Simulation summary

According to LAK on r2SCAN geometries, a Zn atom (bonded to 4 O; 3.75 Å from the defect) at an O vacancy holding one H (charge -1; as H on metal; the missing O was bonded to 2 In and 1 Ga; nearest metals In at 1.9 Å, Ga at 1.9 Å, In at 2.1 Å, Zn at 3.9 Å and Zn at 3.9 Å) in underdense amorphous InGaZnO4 of density 5.53 g/cm³ (remark: such values missed their lab check; a learned potential made the glass; metals trap two of the electrons, and in HSE06 such forms are almost never as stable as charge +1) has a ⁶⁷Zn quadrupole coupling C_Q (eQV_zz/h) of -26.6 MHz.